Compound  Symmetry  Method  Result
tetragonal La4Ni3Bi8  P-4m2, #115  r²SCAN+rVV10  Fermi-level density of states g(EF) in the presence of SOC 0.61 per eV per atom
La2NiSe  Cmcm  r²SCAN+rVV10  first-neighbor distance r(Ni–Ni) 2.69 Å; La–Ni nearest-neighbor distance 2.94 Å; La–Se nearest-neighbor distance 3.00 Å
monoclinic MgTiF5  C2/c, #15  r²SCAN+U  avg. Bader vol. (Mg) 4.8 Å^3; avg. Bader vol. (Ti) 8.3 Å^3; avg. Bader vol. (F) 15.1 Å^3
orthorhombic Ho2Au  Pnma, #62  r2SCAN meta-GGA  B0 70 GPa
orthorhombic VRh2Ir  Ama2, #40  r2SCAN meta-GGA  absorption cross section per unit volume of a small sphere in water from 400 to 700 nm 5.3 μm²/μm³; absorption cross section per unit volume of a small sphere in water from 700 to 1350 nm 2.1 μm²/μm³
monoclinic RbPb2PuBr8  P2/m, #10  r²SCAN+U  volume magnetization μ0M 0.13 T
orthorhombic Sr2Cu3Ga  Fmmm, #69  r2SCAN meta-GGA  avg. Bader vol. (Sr) 20.3 Å^3; avg. Bader vol. (Cu) 23.7 Å^3; avg. Bader vol. (Ga) 27.3 Å^3
tetragonal Fe4IrGa  P4/mmm, #123  r2SCAN meta-GGA  real dielectric function ε1(633 nm) -1.1; imaginary part of the dielectric constant at a wavelength of 633 nm 24
monoclinic Sr2Mg2Cu  C2/c, #15  r2SCAN meta-GGA  resistivity–mean free path product along the worst axis 27.6 ×10⁻¹⁶ Ω m²
triclinic SrAuF6  P-1, #2  r2SCAN meta-GGA  n-type DOS effective mass 21 mₑ; effective density of states for electrons at T = 300 K 2.5e+21 per cm³; gap to the next-higher conduction band in the same spin channel 0.14 eV; hole effective mass 12 mₑ; valence-band density-of-states effective mass 17 mₑ; effective density of states for holes at T = 300 K 1.7e+21 per cm³
monoclinic Cs2Tl2IrO4  C2/m, #12  r²SCAN+rVV10  heat of formation -1.07 eV atom⁻¹
tetragonal K3ReO4  I-42m, #121  r²SCAN shifted to the HSE06 gap  RI at 589 nm (polarization ⊥ c) 1.93; RI at 589 nm (along c) 1.80